methylated amorphous SiO2 as a model for SiOCH, with 2.8 Si–CH3 nm⁻² and 1.4 OH nm⁻², reaction O-H* + TiI4 → O-TiI3* + HI at a full inhibitor layer of (dimethylamino)trimethylsilane (bound by SiMe3(NMe2) + H* → SiC3H9* + C2H7N; 0.7 per nm²), 1.45 nm² cell by r²SCAN+rVV10 (remark: not checked against measurements; one patch of a glass that a learned potential made; the slab may have a lower form) => transition-state energy (relative to the separated reactants) 0.50 eV, activation barrier (from the adsorbed state) 1.10 eV, shift of the transition-state energy by the inhibitor (inhibited less uninhibited surface, each at its best site) 0.60 eV, reaction energy (from the separated reactants to the adsorbed products) 0.01 eV, reaction energy (from the separated reactants to the separated products) 0.37 eV